Calculated properties

Crystal & Symmetry & Method & Remark & Result \\
\hline
Cu$_{5}$MnGe$_{2}$ & Amm2 & r2SCAN & not the ground state & density of states within about 0.4 eV of the Fermi level 0.309 states/eV per atom; spin polarisation near the Fermi level -12.70 %; largest spin moment on one atom 3.838 μB; energy of mixing from Mn3Ge and Cu3Ge in the P63/mmc structure -2.769 meV/atom \\
PdNb$_{2}$ & P4/nmm & PBEsol & - & density of states within about 0.4 eV of the Fermi level 0.825 states/eV per atom \\